At the PBEsol+U level, MnCrV4O12 (space group P1) (remark: signs depend on the cell's orientation) shows an e31 component of the piezoelectric stress tensor of -0.08 C/m2, an e32 component of the piezoelectric stress tensor of -0.13 C/m2, an e33 component of the piezoelectric stress tensor of -0.37 C/m2, an e34 component of the piezoelectric stress tensor of -0.23 C/m2, an e35 component of the piezoelectric stress tensor of 0.06 C/m2 and an e36 component of the piezoelectric stress tensor of -0.02 C/m2.